DFT results

Compound & Space group & Case & Functional & Density of states N(E) averaged over approximately E$_{F}$ ± 0.4 eV [states/eV per atom] \\
\hline
ZrMo$_{2}$B$_{4}$ & C2/m, #12 & Ta dopant on a Mo site (TaMo), 1 in 10 & r2SCAN+SOC & 0.327 \\
VW & Pm$\bar{3}$m, #221 & Mo dopant on a vanadium site (Mo$_{\mathrm{V}}$), 1 in 16 & AM05 & 0.847 \\
Sc$_{4}$BiAsSe$_{2}$ & P2/m, #10 & neutral missing As atom (VAs), 32-atom cell & r2SCAN & 0.504 \\
Pd2Ge & P31m & Bi substituting for Pd (11-fold site), 1 in 18 & TM & 0.253 \\